First-principles data

Q: What does r2SCAN+rVV10 give for HBr adsorbed on bare CoSi2(111), ending in a Si-Co-Si trilayer (coverage 0.91 per nm², intact) (remark: at best metastable, as a reacted form is lower in r2SCAN+rVV10)?
A: The shortest adsorbate-surface H(ads)···Co(surf) contact (non-bonded) is 2.66 Å and the largest Br-H bond length change, adsorbed minus free molecule is 0.025 Å.